Crystal  Symmetry  System  Method  Remark  m_e* [m_e]
ordered AlTe0.5Se0.5  P6_3mc, hexagonal  -  DFT-LDA  -  0.41
rock-salt SrSe  -  -  DFT-LDA  -  0.36
ordered Sn0.25Ge0.25Si0.5O2  Imm2, orthorhombic  uniaxial ε_[010] = +1.5%, ε_⊥ = 0  optB88-vdW  -  0.27
ordered Ga0.125Al0.875P  Pm, monoclinic  under uniaxial strain of +2% in the [010] direction  DFT (r2SCAN)  -  0.32
TiGeSi2N4O2  P1, triclinic  under uniaxial strain of +1% in the [010] direction  DFT (PBEsol)  doubtful  1.41
ordered In0.5Ga0.5As0.75Sb0.25  Pm, monoclinic  -  mBJ  -  0.05
Mg3ZnSe4  P-43m  on the lattice of ZnCd3Se4  DFT (PBEsol)  -  0.16
Si2N2O  Cmc21  +2% uniaxial strain along [001]  MS2  -  0.45